Calculated properties

crystal	method	Si–F distance in the transition state, breaking bond [angstrom]	rigid-slab imaginary frequency at the first-order saddle point, given as a positive number [cm⁻¹]	net adsorbate charge at the transition state from Bader analysis [e]	zero-point energy correction to the forward activation energy [eV]
SiFN(CH3)2* → SiN(CH3)2* + F* on Co/Si-terminated CoSi2(110)	rev-vdW-DF2	1.93	122	-0.25	-0.07